{"compound": "Al2PN", "space_group": "P-4m2", "method": "PBEsol", "density [g/cm³]": 2.783, "mean distance to the nearest neighbour [Å]": 2.058, "mean distance from N to its 4 nearest neighbours [Å]": 1.981, "mean distance from P to its 4 nearest neighbours [Å]": 2.291}